First-principles data

Q: What does r2SCAN give for an O vacancy in a stack of monoclinic HfO2(010) between TiN(001) electrodes (7.2 Å from the electrode's outer plane at interface 2, in the monoclinic HfO2, at a site bonded to 3 Hf, 9.4×10¹³ per cm²) (remark: one site in one model)?
A: The charge state at the electrode Fermi level is 0.00 e, the number of electrons the electrode gains from the defect, from Bader analysis is 0.00 and the minimum Hf–Hf separation across the vacancy is 3.28 Å.

Q: What does optB88-vdW//rev-vdW-DF2 give for cyclo[C(CH3)(SiI)CHCHCHCH] adsorbed on Si-terminated ZrSi2(021) (axes c < a < b) (remark: the same calculation in rev-vdW-DF2 missed its lab check)?
A: The formation energy w.r.t. CH4(g) + SiH4(g) + HI(g) + H2(g) is 4.44 eV.

Q: What does PBE0-D3(BJ)//ωB97X-D3(BJ) give for the gas-phase silylation SiH2I2 + Si2H6 → SiH3SiH2I + SiH3I (remark: not checked against measurements)?
A: The reaction enthalpy ΔH_r (298 K) is -2.5 kJ/mol.

Task: estimate the r²SCAN ΔSCF on r²SCAN+rVV10 geometries result for a surface O atom (bonded to Si, and to La of the adsorbate; level with the adsorbate-free surface's top heavy atom) beside the adsorbed product of the step La-O-H* + HfCl4 → La-O-HfCl3* + HCl (earlier: LaCp3 binds at O-H and loses Cp as CpH, then H2O replaces the grafted group's Cp with OH, releasing CpH (twice)) on α-cristobalite SiO2(101) surface with 4.9 single silanol groups per nm² (at a coverage of 0.61/nm²) (remark: its lab check passed, but had no case like this; the product may have lower forms).
Answer: O 1s BE (vs. E_vac of the adsorbate-free surface, one-point calibration to experiment) 535.90 eV, ΔBE(O 1s) vs. the substrate peak -2.08 eV, O 1s CLS in the initial-state approximation, relative to the substrate peak -1.46 eV and ΔBE_final(O 1s) vs. substrate peak -0.62 eV

Task: estimate the r²SCAN+rVV10 result for Si_i (within the layer) in free-standing single-layer MoSi2N4 (remark: such values missed their lab check).
Answer: (2+/1+) charge transition level above the VBM -0.59 eV, (2+/1+) charge transition level below the CBM 2.50 eV and vacuum-aligned ε(+2/+1) -6.07 eV

Task: estimate the rev-vdW-DF2 result for adsorbed CH3C(CH2)CH3 on N/Ti-terminated TiN(100) (remark: this method missed its lab check).
Answer: binding energy to the surface (negative if bound) -0.64 eV and E_f (vs. CH4(g), H2(g)) 2.65 eV

Q: What does r²SCAN+rVV10//rev-vdW-DF2 give for the surface reaction Rh(CH2CHCH2)2(ads) + H(ads) → Rh(CH2CHCH2)(ads) + CH3CHCH2(ads) on the Si-terminated (011) surface of MnP-type RhSi (lattice parameters b < a < c) (remark: the same calculation in rev-vdW-DF2 missed its lab check; the saddle is only one stage's, and another may be higher; DFT didn't follow the whole path)?
A: The reaction barrier referenced to the separately adsorbed reactants is 1.05 eV.

Q: What does CCSD(T)//PBE0-D3(BJ) give for the gas-phase reaction GaMe2(OiPr) + H2O → GaMe2(OH) + iPrOH (remark: not checked against measurements)?
A: The ΔrH(298 K) is 5.3 kJ/mol.

Q: What does r²SCAN on HSE06 geometries give for Hf_In-O_i in monoclinic InGaZnO4 in P2/m, monoclinic (Ga and Zn in ordered rows, defect charge 0, total spin 1/2, In site: mean In–O 2.19 Å (×6), approximate point group Cs) (remark: this charge is never the stable one)?
A: The total gallium spin population is 0.00 electrons, the total hafnium spin population is -0.02 electrons, the total indium spin population is -0.01 electrons, the total oxygen spin population is 1.02 electrons and the total zinc spin population is 0.00 electrons.

Q: What does ωB97M-V//ωB97X-D3(BJ) give for the gas-phase dissociative electron attachment e⁻ + EtNH2 → C2H5⁻ + NH2 (parent molecule: ethylamine) (remark: not checked against measurements)?
A: The reaction threshold energy from thermochemistry at 0 K is 3.84 eV.

Q: What does harmonic transition-state theory on rev-vdW-DF2 give for the reaction MoO2(acac)2* → MoO2(CH3C(O)CHC(CH2)O)(acac)* + H* on Mo(321) (acac: acetylacetonate) (remark: this method missed its lab check on barriers)?
A: The decadic logarithm of the forward rate coefficient in s⁻¹ at 200 °C is 12.2, the decadic logarithm of the forward rate coefficient in s⁻¹ at 300 °C is 12.3, the decadic logarithm of the forward rate coefficient in s⁻¹ at 400 °C is 12.4, the log₁₀(k_−1/s⁻¹), reverse step, per site with θ = 1 for each reacting adsorbate, T = 300 °C is -3.7 and the log10 of the reaction probability per gas-surface collision at 300 °C is 0.0.

Q: What does PBEsol ΔSCF on r²SCAN+rVV10 geometries give for a Cl atom (bonded to Si) of intact adsorbed SiHCl3 on (2×2)-O_fcc/Ir(111) at θ_O = 0.25 (at a coverage of 0.98/nm²) (remark: its lab check passed, but had no case like this; partly dissociated, with a bond stretched by over 18%; at best metastable, as a reacted form is lower)?
A: The binding energy E_b of the chlorine 2p3/2 level with respect to the Fermi energy after calibration to one experimental line is 197.91 eV.

Task: estimate the HSE06 result for interstitial N in beta-Ga2O3 in C2/m (net spin 1 μB at charge 0 and 0 μB at charge -1, in a metastable form at charge -1).
Answer: ΔQ in the one-dimensional configuration coordinate diagram (0/-1) 3.24 amu^½ Å and largest atomic displacement between the 0 and -1 charge states 0.42 Å

Q: What does HISS give for an O vacancy with added 2 H near the interface of amorphous HfO2 on amorphous InGaZnO4 (0.0 Å into the amorphous HfO2 from interface 1) (remark: one site in one model; includes a wider rearrangement of the stack; a lower structure may be missing; the passivant doesn't stay bonded at the defect; its depth differs with its charge; not checked against measurements)?
A: The E_bind(2 H) referenced to free atoms, positive for binding, at E_F = E_V of a-InGaZnO4 is 12.08 eV, the −ΔE for the capture of 2 free H atoms, E_F at midgap of a-InGaZnO4 is 8.53 eV and the passivation energy gain relative to 2 free H atoms (positive = bound), for the Fermi level at E_C in a-InGaZnO4 is 4.97 eV.

Q: What does optB86b-vdW on r²SCAN geometries give for interstitial Ti in WN in Pm-3m (remark: not checked against measurements)?
A: The dissolution energy of Ti, referenced to bulk Ti is -2.72 eV.

Q: What does CCSD(T)//ωB97X-D3(BJ) give for the dissociative attachment of a free electron to CFBrI (gas phase, products CFI⁻ and Br) (remark: not checked against measurements)?
A: The reaction threshold energy from thermochemistry at 0 K is 0.42 eV.